Relaxed structures from a DFT study of these cases:
- a 2-atom Rh cluster on bare Ge(100), with buckled dimers (p(2×2))
- a single Rh adatom on bare Ge(100), with buckled dimers (p(2×2))
- a 3-atom Rh cluster on bare Ge(100), with buckled dimers (p(2×2))

They can include metastable forms and reference structures, such as a clean host or a free molecule. Learned potentials proposed many of the starting structures, and made any amorphous part.

A slab (Ge56H16Rh, net moment 1 μB), relaxed in r2SCAN+rVV10 with the first 32 atoms held:
73
Lattice="11.3135 0 0 0 11.3135 0 0 0 28.2" pbc="T T F"
H 3.683 0.842 2.007
H 9.322 0.855 2
H 4.815 1.974 2.007
H 10.459 1.992 2
H 0.855 3.665 2
H 6.499 3.683 2.007
H 1.992 4.802 2
H 7.63 4.815 2.007
H 3.665 6.512 2
H 9.34 6.499 2.007
H 4.802 7.648 2
H 10.472 7.63 2.007
H 0.842 9.34 2.007
H 6.512 9.322 2
H 1.974 10.472 2.007
H 7.648 10.459 2
Ge 2.828 0 2.938
Ge 8.485 0 2.938
Ge 0 2.828 2.938
Ge 5.657 2.828 2.938
Ge 2.828 5.657 2.938
Ge 8.485 5.657 2.938
Ge 0 8.485 2.938
Ge 5.657 8.485 2.938
Ge 1.414 1.414 4.352
Ge 7.071 1.414 4.352
Ge 4.243 4.242 4.352
Ge 9.899 4.242 4.352
Ge 1.414 7.071 4.352
Ge 7.071 7.071 4.352
Ge 4.243 9.899 4.352
Ge 9.899 9.899 4.352
Ge 11.29 0.017 5.742
Ge 2.868 8.445 5.741
Ge 8.492 2.804 5.778
Ge 2.788 2.882 5.762
Ge 0.03 5.635 5.757
Ge 5.645 5.649 5.781
Ge 8.441 8.537 5.764
Ge 5.693 11.285 5.769
Ge 1.396 9.856 7.034
Ge 4.175 1.372 7.053
Ge 7.076 4.229 7.135
Ge 9.943 7.133 7.055
Ge 9.91 1.404 7.23
Ge 4.267 7.08 7.239
Ge 1.421 4.27 7.28
Ge 7.064 9.915 7.306
Ge 8.481 5.767 8.37
Ge 2.784 11.237 8.404
Ge 0.035 8.485 8.472
Ge 8.531 0.022 8.734
Ge 11.274 2.857 8.679
Ge 2.855 5.7 8.718
Ge 5.664 8.458 8.742
Ge 5.247 2.395 8.967
Rh 6.919 4.032 9.601
Ge 1.518 1.417 9.962
Ge 9.694 4.233 10.024
Ge 9.903 9.747 10.044
Ge 4.094 9.907 9.998
Ge 7.129 6.954 10.084
Ge 1.471 7.242 10.071
Ge 4.496 4.565 10.228
Ge 7.404 1.626 10.3
Ge 10.579 6.4 10.793
Ge 5.226 0.615 10.941
Ge 0.746 10.594 10.86
Ge 3.531 2.403 11.052
Ge 8.895 8.036 11.619
Ge 2.465 8.941 11.688
Ge 6.232 5.349 11.841
Ge 8.141 3.446 11.899

A slab (Ge56H16Rh), relaxed in r2SCAN+rVV10 with the first 32 atoms held:
73
Lattice="11.3135 0 0 0 11.3135 0 0 0 28.2" pbc="T T F"
H 3.683 0.842 2.007
H 9.322 0.855 2
H 4.815 1.974 2.007
H 10.459 1.992 2
H 0.855 3.665 2
H 6.499 3.683 2.007
H 1.992 4.802 2
H 7.63 4.815 2.007
H 3.665 6.512 2
H 9.34 6.499 2.007
H 4.802 7.648 2
H 10.472 7.63 2.007
H 0.842 9.34 2.007
H 6.512 9.322 2
H 1.974 10.472 2.007
H 7.648 10.459 2
Ge 2.828 0 2.938
Ge 8.485 0 2.938
Ge 0 2.828 2.938
Ge 5.657 2.828 2.938
Ge 2.828 5.657 2.938
Ge 8.485 5.657 2.938
Ge 0 8.485 2.938
Ge 5.657 8.485 2.938
Ge 1.414 1.414 4.352
Ge 7.071 1.414 4.352
Ge 4.243 4.242 4.352
Ge 9.899 4.242 4.352
Ge 1.414 7.071 4.352
Ge 7.071 7.071 4.352
Ge 4.243 9.899 4.352
Ge 9.899 9.899 4.352
Ge 11.288 0.025 5.721
Ge 2.87 8.444 5.722
Ge 8.495 2.819 5.782
Ge 2.794 2.88 5.778
Ge 0.022 5.622 5.78
Ge 5.654 5.66 5.781
Ge 8.434 8.519 5.778
Ge 5.692 11.291 5.781
Ge 1.423 9.891 6.986
Ge 4.238 1.428 7.094
Ge 9.886 7.075 7.094
Ge 9.911 1.4 7.211
Ge 7.073 4.24 7.189
Ge 4.247 7.069 7.224
Ge 1.415 4.255 7.3
Ge 7.058 9.898 7.302
Ge 0.07 8.49 8.368
Ge 2.824 11.243 8.369
Ge 8.528 0.018 8.688
Ge 11.293 2.783 8.685
Ge 2.854 5.699 8.711
Ge 5.617 8.461 8.716
Ge 5.278 2.417 9.087
Ge 8.9 6.03 9.085
Rh 7.072 4.242 9.524
Ge 1.561 1.374 9.933
Ge 9.939 9.751 9.935
Ge 1.385 7.212 9.969
Ge 4.102 9.932 9.974
Ge 4.464 4.531 10.22
Ge 6.789 6.849 10.224
Ge 7.366 1.57 10.253
Ge 9.741 3.94 10.252
Ge 0.771 10.543 10.774
Ge 5.224 0.552 11.111
Ge 10.775 6.075 11.105
Ge 3.484 2.387 11.202
Ge 8.943 7.815 11.198
Ge 2.443 8.87 11.578
Ge 8.037 3.275 11.918
Ge 6.12 5.192 11.936

A slab (Ge56H16Rh), relaxed in PBEsol with the first 32 atoms held:
73
Lattice="11.3135 0 0 0 11.3135 0 0 0 28.2" pbc="T T F"
H 3.683 0.842 2.007
H 9.322 0.855 2
H 4.815 1.974 2.007
H 10.459 1.992 2
H 0.855 3.665 2
H 6.499 3.683 2.007
H 1.992 4.802 2
H 7.63 4.815 2.007
H 3.665 6.512 2
H 9.34 6.499 2.007
H 4.802 7.648 2
H 10.472 7.63 2.007
H 0.842 9.34 2.007
H 6.512 9.322 2
H 1.974 10.472 2.007
H 7.648 10.459 2
Ge 2.828 0 2.938
Ge 8.485 0 2.938
Ge 0 2.828 2.938
Ge 5.657 2.828 2.938
Ge 2.828 5.657 2.938
Ge 8.485 5.657 2.938
Ge 0 8.485 2.938
Ge 5.657 8.485 2.938
Ge 1.414 1.414 4.352
Ge 7.071 1.414 4.352
Ge 4.243 4.242 4.352
Ge 9.899 4.242 4.352
Ge 1.414 7.071 4.352
Ge 7.071 7.071 4.352
Ge 4.243 9.899 4.352
Ge 9.899 9.899 4.352
Ge 11.292 0.021 5.726
Ge 2.869 8.445 5.727
Ge 8.493 2.822 5.79
Ge 2.785 2.885 5.781
Ge 0.024 5.618 5.782
Ge 5.661 5.654 5.792
Ge 8.427 8.525 5.781
Ge 5.693 11.288 5.785
Ge 1.421 9.885 7.007
Ge 4.238 1.435 7.095
Ge 9.87 7.063 7.091
Ge 9.913 1.398 7.213
Ge 7.079 4.239 7.218
Ge 4.246 7.068 7.226
Ge 1.411 4.257 7.317
Ge 7.055 9.899 7.318
Ge 0.048 8.48 8.389
Ge 2.824 11.254 8.395
Ge 8.53 0.024 8.696
Ge 11.29 2.777 8.7
Ge 2.853 5.705 8.723
Ge 5.606 8.457 8.729
Ge 5.273 2.415 9.104
Ge 8.878 6.021 9.092
Rh 7.072 4.225 9.565
Ge 1.577 1.403 9.97
Ge 1.381 7.212 9.993
Ge 9.921 9.75 9.964
Ge 4.098 9.927 9.998
Ge 4.489 4.55 10.221
Ge 6.761 6.836 10.249
Ge 7.386 1.595 10.257
Ge 9.723 3.921 10.272
Ge 0.788 10.538 10.737
Ge 5.243 0.552 11.125
Ge 10.754 6.07 11.111
Ge 3.511 2.401 11.243
Ge 8.92 7.805 11.218
Ge 2.434 8.873 11.598
Ge 8.028 3.273 11.961
Ge 6.132 5.163 11.975

A slab (Ge56H16Rh), relaxed in rev-vdW-DF2 with the first 32 atoms held:
73
Lattice="11.3135 0 0 0 11.3135 0 0 0 28.2" pbc="T T F"
H 3.683 0.842 2.007
H 9.322 0.855 2
H 4.815 1.974 2.007
H 10.459 1.992 2
H 0.855 3.665 2
H 6.499 3.683 2.007
H 1.992 4.802 2
H 7.63 4.815 2.007
H 3.665 6.512 2
H 9.34 6.499 2.007
H 4.802 7.648 2
H 10.472 7.63 2.007
H 0.842 9.34 2.007
H 6.512 9.322 2
H 1.974 10.472 2.007
H 7.648 10.459 2
Ge 2.828 0 2.938
Ge 8.485 0 2.938
Ge 0 2.828 2.938
Ge 5.657 2.828 2.938
Ge 2.828 5.657 2.938
Ge 8.485 5.657 2.938
Ge 0 8.485 2.938
Ge 5.657 8.485 2.938
Ge 1.414 1.414 4.352
Ge 7.071 1.414 4.352
Ge 4.243 4.242 4.352
Ge 9.899 4.242 4.352
Ge 1.414 7.071 4.352
Ge 7.071 7.071 4.352
Ge 4.243 9.899 4.352
Ge 9.899 9.899 4.352
Ge 11.29 0.023 5.749
Ge 8.482 2.831 5.824
Ge 2.791 2.883 5.814
Ge 0.019 5.623 5.816
Ge 5.67 5.643 5.828
Ge 2.869 8.445 5.755
Ge 8.431 8.522 5.815
Ge 5.691 11.294 5.816
Ge 1.42 9.893 7.053
Ge 4.25 1.445 7.174
Ge 9.868 7.063 7.174
Ge 9.912 1.401 7.253
Ge 7.078 4.235 7.314
Ge 4.249 7.064 7.273
Ge 1.412 4.258 7.365
Ge 7.055 9.901 7.365
Ge 0.065 8.491 8.48
Ge 2.822 11.248 8.48
Ge 8.537 0.024 8.765
Ge 11.289 2.776 8.765
Ge 2.85 5.71 8.797
Ge 5.604 8.463 8.797
Ge 5.272 2.41 9.236
Ge 8.903 6.042 9.236
Rh 7.081 4.232 9.682
Ge 1.564 1.399 10.076
Ge 1.393 7.216 10.113
Ge 9.915 9.749 10.076
Ge 4.097 9.92 10.113
Ge 7.406 1.574 10.385
Ge 9.739 3.908 10.383
Ge 4.452 4.552 10.351
Ge 6.761 6.861 10.353
Ge 0.775 10.539 10.929
Ge 5.25 0.528 11.292
Ge 10.785 6.063 11.292
Ge 3.476 2.397 11.418
Ge 8.917 7.837 11.417
Ge 2.472 8.841 11.781
Ge 8.05 3.263 12.113
Ge 6.117 5.195 12.108

A slab (Ge56H16Rh2), relaxed in r2SCAN+rVV10 with the first 32 atoms held:
74
Lattice="11.3135 0 0 0 11.3135 0 0 0 28.2" pbc="T T F"
H 3.683 0.842 2.007
H 9.322 0.855 2
H 4.815 1.974 2.007
H 10.459 1.992 2
H 0.855 3.665 2
H 6.499 3.683 2.007
H 1.992 4.802 2
H 7.63 4.815 2.007
H 3.665 6.512 2
H 9.34 6.499 2.007
H 4.802 7.648 2
H 10.472 7.63 2.007
H 0.842 9.34 2.007
H 6.512 9.322 2
H 1.974 10.472 2.007
H 7.648 10.459 2
Ge 2.828 0 2.938
Ge 8.485 0 2.938
Ge 0 2.828 2.938
Ge 5.657 2.828 2.938
Ge 2.828 5.657 2.938
Ge 8.485 5.657 2.938
Ge 0 8.485 2.938
Ge 5.657 8.485 2.938
Ge 1.414 1.414 4.352
Ge 7.071 1.414 4.352
Ge 4.243 4.242 4.352
Ge 9.899 4.242 4.352
Ge 1.414 7.071 4.352
Ge 7.071 7.071 4.352
Ge 4.243 9.899 4.352
Ge 9.899 9.899 4.352
Ge 11.299 0.018 5.728
Ge 2.864 8.454 5.729
Ge 8.512 2.797 5.762
Ge 2.786 2.887 5.761
Ge 11.308 5.639 5.778
Ge 5.658 5.659 5.811
Ge 8.428 8.528 5.765
Ge 5.689 11.294 5.784
Ge 1.441 9.909 7.027
Ge 4.243 1.46 7.08
Ge 9.874 7.115 7.104
Ge 9.918 1.391 7.206
Ge 7.122 4.213 7.183
Ge 4.206 7.054 7.231
Ge 1.41 4.284 7.262
Ge 7.055 9.882 7.299
Ge 0.042 8.531 8.403
Ge 2.837 11.303 8.405
Ge 0.027 2.79 8.643
Ge 8.529 0.002 8.661
Ge 2.84 5.638 8.728
Ge 5.603 8.443 8.717
Ge 5.298 2.672 8.943
Ge 8.835 6.109 9.094
Rh 7.37 4.119 9.525
Rh 4.664 4.732 9.946
Ge 1.557 1.414 9.983
Ge 1.398 7.231 9.961
Ge 9.889 9.749 9.984
Ge 4.128 9.96 9.995
Ge 7.371 1.581 10.162
Ge 9.87 3.993 10.199
Ge 6.526 6.557 10.193
Ge 0.747 10.551 10.788
Ge 5.187 0.701 10.931
Ge 3.533 2.565 11.016
Ge 10.704 6.183 11.027
Ge 8.759 7.811 11.26
Ge 2.443 8.895 11.589
Ge 8.352 3.045 11.909
Ge 6.504 4.871 12.007
Ge 3.873 4.7 12.217

A slab (Ge56H16Rh2), relaxed in PBEsol with the first 32 atoms held:
74
Lattice="11.3135 0 0 0 11.3135 0 0 0 28.2" pbc="T T F"
H 3.683 0.842 2.007
H 9.322 0.855 2
H 4.815 1.974 2.007
H 10.459 1.992 2
H 0.855 3.665 2
H 6.499 3.683 2.007
H 1.992 4.802 2
H 7.63 4.815 2.007
H 3.665 6.512 2
H 9.34 6.499 2.007
H 4.802 7.648 2
H 10.472 7.63 2.007
H 0.842 9.34 2.007
H 6.512 9.322 2
H 1.974 10.472 2.007
H 7.648 10.459 2
Ge 2.828 0 2.938
Ge 8.485 0 2.938
Ge 0 2.828 2.938
Ge 5.657 2.828 2.938
Ge 2.828 5.657 2.938
Ge 8.485 5.657 2.938
Ge 0 8.485 2.938
Ge 5.657 8.485 2.938
Ge 1.414 1.414 4.352
Ge 7.071 1.414 4.352
Ge 4.243 4.242 4.352
Ge 9.899 4.242 4.352
Ge 1.414 7.071 4.352
Ge 7.071 7.071 4.352
Ge 4.243 9.899 4.352
Ge 9.899 9.899 4.352
Ge 11.303 0.012 5.737
Ge 2.862 8.454 5.737
Ge 8.509 2.802 5.772
Ge 2.78 2.892 5.764
Ge 0.001 5.636 5.782
Ge 5.658 5.659 5.819
Ge 8.423 8.537 5.763
Ge 5.693 11.288 5.78
Ge 4.239 1.449 7.068
Ge 9.865 7.112 7.096
Ge 1.44 9.902 7.054
Ge 9.922 1.394 7.21
Ge 7.114 4.215 7.204
Ge 4.206 7.056 7.243
Ge 1.422 4.296 7.284
Ge 7.063 9.896 7.309
Ge 2.829 0.007 8.437
Ge 0.019 8.525 8.437
Ge 8.539 0.012 8.679
Ge 0.028 2.795 8.652
Ge 5.6 8.466 8.717
Ge 2.868 5.633 8.768
Ge 5.301 2.687 8.904
Ge 8.774 6.116 9.068
Rh 7.358 4.12 9.563
Ge 1.559 1.444 10.026
Rh 4.683 4.718 9.976
Ge 1.427 7.245 9.987
Ge 9.868 9.746 10.032
Ge 4.117 9.955 10.024
Ge 7.376 1.605 10.167
Ge 9.853 4.005 10.195
Ge 6.45 6.555 10.19
Ge 0.759 10.546 10.766
Ge 5.166 0.739 10.882
Ge 3.541 2.622 11.036
Ge 10.669 6.223 10.97
Ge 8.699 7.793 11.263
Ge 2.441 8.904 11.639
Ge 8.333 3.077 11.942
Ge 6.513 4.922 12.039
Ge 3.876 4.781 12.251

A slab (Ge56H16Rh2), relaxed in rev-vdW-DF2 with the first 32 atoms held:
74
Lattice="11.3135 0 0 0 11.3135 0 0 0 28.2" pbc="T T F"
H 3.683 0.842 2.007
H 9.322 0.855 2
H 4.815 1.974 2.007
H 10.459 1.992 2
H 0.855 3.665 2
H 6.499 3.683 2.007
H 1.992 4.802 2
H 7.63 4.815 2.007
H 3.665 6.512 2
H 9.34 6.499 2.007
H 4.802 7.648 2
H 10.472 7.63 2.007
H 0.842 9.34 2.007
H 6.512 9.322 2
H 1.974 10.472 2.007
H 7.648 10.459 2
Ge 2.828 0 2.938
Ge 8.485 0 2.938
Ge 0 2.828 2.938
Ge 5.657 2.828 2.938
Ge 2.828 5.657 2.938
Ge 8.485 5.657 2.938
Ge 0 8.485 2.938
Ge 5.657 8.485 2.938
Ge 1.414 1.414 4.352
Ge 7.071 1.414 4.352
Ge 4.243 4.242 4.352
Ge 9.899 4.242 4.352
Ge 1.414 7.071 4.352
Ge 7.071 7.071 4.352
Ge 4.243 9.899 4.352
Ge 9.899 9.899 4.352
Ge 11.304 0.011 5.759
Ge 8.503 2.808 5.802
Ge 2.784 2.889 5.798
Ge 11.307 5.641 5.817
Ge 2.862 8.452 5.767
Ge 8.425 8.531 5.796
Ge 5.686 11.299 5.815
Ge 5.67 5.649 5.857
Ge 1.444 9.912 7.104
Ge 9.919 1.389 7.249
Ge 4.247 1.466 7.156
Ge 9.856 7.108 7.182
Ge 7.137 4.218 7.298
Ge 1.421 4.296 7.329
Ge 4.206 7.049 7.291
Ge 7.052 9.89 7.35
Ge 0.027 8.539 8.521
Ge 2.835 11.312 8.53
Ge 8.532 0.004 8.734
Ge 0.024 2.79 8.713
Ge 2.86 5.632 8.839
Ge 5.6 8.458 8.793
Ge 5.266 2.67 9.085
Ge 8.797 6.132 9.226
Rh 7.35 4.106 9.677
Ge 1.528 1.42 10.133
Rh 4.655 4.742 10.128
Ge 1.411 7.236 10.098
Ge 9.833 9.735 10.137
Ge 4.117 9.937 10.142
Ge 7.376 1.57 10.274
Ge 9.864 3.965 10.315
Ge 6.458 6.564 10.318
Ge 0.725 10.527 10.949
Ge 5.18 0.691 11.106
Ge 3.505 2.585 11.222
Ge 10.691 6.178 11.176
Ge 8.703 7.809 11.488
Ge 2.463 8.859 11.799
Ge 8.383 2.99 12.089
Ge 6.547 4.882 12.189
Ge 3.86 4.785 12.412

A slab (Ge56H16Rh3, net moment 1 μB), relaxed in r2SCAN+rVV10 with the first 32 atoms held:
75
Lattice="11.3135 0 0 0 11.3135 0 0 0 28.2" pbc="T T F"
H 3.683 0.842 2.007
H 9.322 0.855 2
H 4.815 1.974 2.007
H 10.459 1.992 2
H 0.855 3.665 2
H 6.499 3.683 2.007
H 1.992 4.802 2
H 7.63 4.815 2.007
H 3.665 6.512 2
H 9.34 6.499 2.007
H 4.802 7.648 2
H 10.472 7.63 2.007
H 0.842 9.34 2.007
H 6.512 9.322 2
H 1.974 10.472 2.007
H 7.648 10.459 2
Ge 2.828 0 2.938
Ge 8.485 0 2.938
Ge 0 2.828 2.938
Ge 5.657 2.828 2.938
Ge 2.828 5.657 2.938
Ge 8.485 5.657 2.938
Ge 0 8.485 2.938
Ge 5.657 8.485 2.938
Ge 1.414 1.414 4.352
Ge 7.071 1.414 4.352
Ge 4.243 4.242 4.352
Ge 9.899 4.242 4.352
Ge 1.414 7.071 4.352
Ge 7.071 7.071 4.352
Ge 4.243 9.899 4.352
Ge 9.899 9.899 4.352
Ge 2.866 8.443 5.732
Ge 0.009 11.309 5.714
Ge 8.498 2.822 5.784
Ge 2.789 2.883 5.766
Ge 0.018 5.634 5.779
Ge 5.655 5.66 5.795
Ge 8.45 8.497 5.786
Ge 5.672 11.296 5.76
Ge 1.404 9.847 7.04
Ge 4.178 1.386 7.072
Ge 9.989 1.43 7.148
Ge 9.868 7.04 7.142
Ge 7.11 4.272 7.212
Ge 4.235 7.07 7.233
Ge 7.02 9.883 7.25
Ge 1.409 4.243 7.283
Ge 2.8 11.218 8.424
Ge 8.533 0.034 8.528
Ge 0.022 8.479 8.472
Ge 11.218 2.907 8.725
Ge 2.798 5.721 8.72
Ge 5.608 8.478 8.716
Ge 5.265 2.37 9.021
Ge 8.879 5.666 8.953
Rh 6.857 4.184 9.577
Ge 1.562 1.423 9.939
Ge 9.816 9.773 9.951
Ge 4.112 9.93 10.041
Ge 7.697 1.779 10.136
Ge 6.839 6.846 10.116
Ge 1.384 7.227 10.087
Ge 4.362 4.476 10.187
Rh 9.714 3.816 10.334
Rh 10.298 1.001 10.435
Ge 5.422 0.645 10.896
Ge 10.771 5.819 10.972
Ge 9.006 7.655 11.004
Ge 0.687 10.633 10.978
Ge 3.535 2.338 11.212
Ge 2.417 8.912 11.711
Ge 5.851 5.473 11.919
Ge 7.644 3.631 11.974
Ge 9.837 2.343 12.353

A slab (Ge56H16Rh3, net moment 1 μB), relaxed in r2SCAN+rVV10 with the first 32 atoms held:
75
Lattice="11.3135 0 0 0 11.3135 0 0 0 28.2" pbc="T T F"
H 3.683 0.842 2.007
H 9.322 0.855 2
H 4.815 1.974 2.007
H 10.459 1.992 2
H 0.855 3.665 2
H 6.499 3.683 2.007
H 1.992 4.802 2
H 7.63 4.815 2.007
H 3.665 6.512 2
H 9.34 6.499 2.007
H 4.802 7.648 2
H 10.472 7.63 2.007
H 0.842 9.34 2.007
H 6.512 9.322 2
H 1.974 10.472 2.007
H 7.648 10.459 2
Ge 2.828 0 2.938
Ge 8.485 0 2.938
Ge 0 2.828 2.938
Ge 5.657 2.828 2.938
Ge 2.828 5.657 2.938
Ge 8.485 5.657 2.938
Ge 0 8.485 2.938
Ge 5.657 8.485 2.938
Ge 1.414 1.414 4.352
Ge 7.071 1.414 4.352
Ge 4.243 4.242 4.352
Ge 9.899 4.242 4.352
Ge 1.414 7.071 4.352
Ge 7.071 7.071 4.352
Ge 4.243 9.899 4.352
Ge 9.899 9.899 4.352
Ge 8.423 8.527 5.747
Ge 11.299 0.04 5.765
Ge 8.535 2.793 5.758
Ge 2.781 2.857 5.783
Ge 0.031 5.614 5.756
Ge 5.633 5.696 5.792
Ge 2.873 8.453 5.767
Ge 5.67 11.281 5.766
Ge 9.873 7.066 7.014
Ge 4.111 1.288 7.075
Ge 7.156 4.289 7.065
Ge 1.435 9.905 7.073
Ge 9.897 1.393 7.262
Ge 1.419 4.277 7.302
Ge 4.214 7.065 7.305
Ge 7.074 9.914 7.265
Ge 5.664 2.772 8.296
Ge 11.255 8.512 8.288
Ge 8.457 0.025 8.725
Ge 11.296 2.834 8.683
Ge 5.63 8.525 8.697
Ge 2.781 5.701 8.833
Ge 8.973 6.057 9.012
Ge 2.376 10.731 9.161
Rh 4.07 1.185 9.489
Rh 7.303 4.346 9.484
Rh 4.287 4.13 9.724
Ge 1.274 7.278 9.903
Ge 9.991 9.83 9.905
Ge 6.969 1.55 10.014
Ge 1.579 1.652 10.139
Ge 6.797 6.873 10.126
Ge 9.712 3.912 10.281
Ge 4.559 10.089 10.326
Ge 10.704 6.104 11.046
Ge 8.923 7.84 11.032
Ge 0.599 10.874 11.189
Ge 2.386 9.052 11.297
Ge 3.408 2.63 11.444
Ge 5.859 4.982 11.426
Ge 5.288 0.679 11.83
Ge 7.847 3.162 11.849
Ge 3.386 5.139 11.934

A slab (Ge56H16Rh3), relaxed in PBEsol with the first 32 atoms held:
75
Lattice="11.3135 0 0 0 11.3135 0 0 0 28.2" pbc="T T F"
H 3.683 0.842 2.007
H 9.322 0.855 2
H 4.815 1.974 2.007
H 10.459 1.992 2
H 0.855 3.665 2
H 6.499 3.683 2.007
H 1.992 4.802 2
H 7.63 4.815 2.007
H 3.665 6.512 2
H 9.34 6.499 2.007
H 4.802 7.648 2
H 10.472 7.63 2.007
H 0.842 9.34 2.007
H 6.512 9.322 2
H 1.974 10.472 2.007
H 7.648 10.459 2
Ge 2.828 0 2.938
Ge 8.485 0 2.938
Ge 0 2.828 2.938
Ge 5.657 2.828 2.938
Ge 2.828 5.657 2.938
Ge 8.485 5.657 2.938
Ge 0 8.485 2.938
Ge 5.657 8.485 2.938
Ge 1.414 1.414 4.352
Ge 7.071 1.414 4.352
Ge 4.243 4.242 4.352
Ge 9.899 4.242 4.352
Ge 1.414 7.071 4.352
Ge 7.071 7.071 4.352
Ge 4.243 9.899 4.352
Ge 9.899 9.899 4.352
Ge 11.294 0.04 5.769
Ge 8.534 2.796 5.771
Ge 2.778 2.859 5.79
Ge 0.035 5.612 5.761
Ge 5.627 5.706 5.792
Ge 2.874 8.453 5.767
Ge 8.432 8.521 5.758
Ge 5.674 11.277 5.774
Ge 9.885 7.055 7.043
Ge 4.061 1.238 7.08
Ge 7.207 4.366 7.07
Ge 1.449 9.916 7.083
Ge 9.893 1.385 7.277
Ge 1.402 4.268 7.314
Ge 4.219 7.084 7.316
Ge 7.086 9.91 7.274
Ge 5.643 2.81 8.212
Ge 11.28 8.508 8.332
Ge 11.278 2.83 8.71
Ge 5.639 8.538 8.719
Ge 8.467 0.008 8.755
Ge 2.754 5.732 8.818
Ge 8.994 6.065 9.077
Ge 2.394 10.768 9.175
Rh 4.109 1.239 9.498
Rh 7.242 4.362 9.491
Rh 4.291 4.156 9.674
Ge 6.909 1.557 9.943
Ge 1.262 7.277 9.994
Ge 10 9.82 9.969
Ge 1.627 1.7 10.148
Ge 6.771 6.834 10.118
Ge 9.644 3.889 10.291
Ge 4.599 10.157 10.332
Ge 8.899 7.816 11.089
Ge 10.7 6.055 11.188
Ge 0.638 10.905 11.213
Ge 2.433 9.09 11.327
Ge 3.466 2.7 11.479
Ge 5.786 4.961 11.465
Ge 3.241 5.287 11.716
Ge 7.725 3.151 11.844
Ge 5.306 0.783 11.862

A slab (Ge56H16Rh3), relaxed in rev-vdW-DF2 with the first 32 atoms held:
75
Lattice="11.3135 0 0 0 11.3135 0 0 0 28.2" pbc="T T F"
H 3.683 0.842 2.007
H 9.322 0.855 2
H 4.815 1.974 2.007
H 10.459 1.992 2
H 0.855 3.665 2
H 6.499 3.683 2.007
H 1.992 4.802 2
H 7.63 4.815 2.007
H 3.665 6.512 2
H 9.34 6.499 2.007
H 4.802 7.648 2
H 10.472 7.63 2.007
H 0.842 9.34 2.007
H 6.512 9.322 2
H 1.974 10.472 2.007
H 7.648 10.459 2
Ge 2.828 0 2.938
Ge 8.485 0 2.938
Ge 0 2.828 2.938
Ge 5.657 2.828 2.938
Ge 2.828 5.657 2.938
Ge 8.485 5.657 2.938
Ge 0 8.485 2.938
Ge 5.657 8.485 2.938
Ge 1.414 1.414 4.352
Ge 7.071 1.414 4.352
Ge 4.243 4.242 4.352
Ge 9.899 4.242 4.352
Ge 1.414 7.071 4.352
Ge 7.071 7.071 4.352
Ge 4.243 9.899 4.352
Ge 9.899 9.899 4.352
Ge 11.309 0.031 5.801
Ge 2.794 2.829 5.827
Ge 8.519 2.798 5.821
Ge 0.054 5.6 5.782
Ge 5.621 5.716 5.827
Ge 2.874 8.453 5.8
Ge 8.436 8.516 5.774
Ge 5.658 11.288 5.815
Ge 9.912 7.067 7.075
Ge 4.054 1.216 7.234
Ge 7.101 4.293 7.195
Ge 1.501 9.954 7.176
Ge 9.909 1.379 7.327
Ge 7.09 9.902 7.305
Ge 1.447 4.279 7.361
Ge 4.175 7.046 7.374
Ge 5.151 3.226 8.435
Ge 11.302 8.515 8.425
Ge 8.425 0.039 8.793
Ge 0.065 2.777 8.778
Ge 5.636 8.507 8.76
Ge 2.893 5.567 8.947
Ge 8.973 6.023 9.092
Ge 2.441 10.752 9.369
Rh 7.242 4.271 9.643
Rh 4.217 1.261 9.689
Ge 6.824 1.658 9.955
Ge 1.373 7.236 10.034
Ge 10.001 9.877 10.065
Ge 6.769 6.784 10.25
Ge 9.727 3.878 10.336
Ge 1.714 1.733 10.363
Rh 4.343 4.2 10.445
Ge 4.624 10.025 10.5
Ge 8.909 7.827 11.132
Ge 10.722 6.062 11.182
Ge 0.652 10.893 11.414
Ge 4.395 6.324 11.645
Ge 2.459 8.955 11.623
Ge 8.026 2.785 11.933
Ge 5.358 0.677 12
Ge 3.466 2.544 11.982
Ge 6.336 4.728 12.024
